Computed values

Task: estimate the HSE06 on r²SCAN geometries result for a Ga atom (bonded to 4 O; 3.47 Å from the defect) at interstitial H (charge +1; as a hydroxyl; nearest metals Zn at 2.6 Å, In at 2.6 Å, In at 2.8 Å, Zn at 2.8 Å and Ga at 3.0 Å) in amorphous phase of In-Ga-Zn-O with 1:1:2 cation stoichiometry (remark: such values missed their lab check; a learned potential made the glass; the sign means little, as η is near 1).
Answer: nuclear quadrupole coupling constant C_Q of ⁷¹Ga -15.4 MHz

Q: What does HSE06 on r²SCAN geometries give for a Ga atom (bonded to 4 O at 1.81 to 1.89 Å) (the lower in coupling of 2 such) in non-crystalline In-Ga oxide of metal composition In:Ga = 1:1 (defect-free, quenched sample 2) (remark: such values missed their lab check; a learned potential made the glass)?
A: The nuclear quadrupole coupling constant C_Q of ⁷¹Ga is -27.3 MHz.

Q: What does LAK on r²SCAN geometries give for a Ga atom (bonded to 3 O and 1 H; to 4 O without the defect; 1.49 Å from the defect) at an O vacancy holding one H (charge -1; as H on metal; the missing O was bonded to 2 Ga and 2 Zn; nearest metals Ga at 1.5 Å, Ga at 1.6 Å, Zn at 1.9 Å, Zn at 2.4 Å and Zn at 2.9 Å) in non-crystalline Ga-Zn oxide of metal composition Ga:Zn = 1:1 (remark: such values missed their lab check; a learned potential made the glass; metals trap two of the electrons, and in HSE06 such forms are almost never as stable as charge +1)?
A: The nuclear quadrupole coupling constant C_Q of ⁷¹Ga is 9.7 MHz.

Task: estimate the LAK on r²SCAN geometries result for a Ga atom (bonded to 4 O; 3.36 Å from the defect) at interstitial H (charge -1; as a hydroxyl; nearest metals Zn at 2.5 Å, In at 2.7 Å, Ga at 2.9 Å, In at 3.0 Å and In at 3.0 Å) in amorphous InGaZnO4 (cooled at 270 K/ps) (remark: such values missed their lab check; a learned potential made the glass; it may ionize in a larger cell; metals trap two of the electrons, and in HSE06 such forms are almost never as stable as charge +1; the sign means little, as η is near 1).
Answer: nuclear quadrupole coupling constant C_Q of ⁷¹Ga -11.6 MHz

Task: estimate the r2SCAN meta-GGA result for a Ga atom (bonded to 5 O at 1.86 to 1.99 Å) in am-Ga$_{2}$O$_{3}$ (defect-free, quenched sample 1) (remark: such values missed their lab check; a learned potential made the glass; the sign means little, as η is near 1).
Answer: nuclear quadrupole coupling constant C_Q of ⁷¹Ga 21.4 MHz and η$_{Q}$ 0.94

Task: estimate the r²SCAN with semicore states result for a Ga atom (bonded to 4 O at 1.83 to 1.88 Å) (the higher in coupling of 2 such) in non-crystalline In-Ga oxide of metal composition In:Ga = 3:1 (defect-free, quenched sample 2) (remark: such values missed their lab check; a learned potential made the glass).
Answer: nuclear quadrupole coupling constant C_Q of ⁷¹Ga 19.7 MHz

Task: estimate the r2SCAN meta-GGA result for a Ga atom (bonded to 4 O; 2.87 Å from the defect) at interstitial H (charge -1; as H on metal; nearest metals Zn at 1.8 Å, In at 1.9 Å, Ga at 2.9 Å, Zn at 3.1 Å and In at 3.1 Å) in amorphous In-Ga-Zn oxide (In:Ga:Zn = 3:2:1) (remark: such values missed their lab check; a learned potential made the glass; usually not the lowest form at this charge).
Answer: nuclear quadrupole coupling constant C_Q of ⁷¹Ga 28.2 MHz and η$_{Q}$ 0.87

Q: What does LAK on r²SCAN geometries give for a Ga atom (bonded to 4 O; 3.72 Å from the defect) at an O vacancy (charge 0; the missing O was bonded to 2 Ga and 1 Zn; nearest metals Ga at 1.5 Å, Ga at 1.6 Å, Zn at 2.0 Å, Zn at 2.7 Å and Zn at 3.6 Å) in non-crystalline Ga-Zn oxide of metal composition Ga:Zn = 1:2 (remark: such values missed their lab check; a learned potential made the glass)?
A: The nuclear quadrupole coupling constant C_Q of ⁷¹Ga is 14.1 MHz.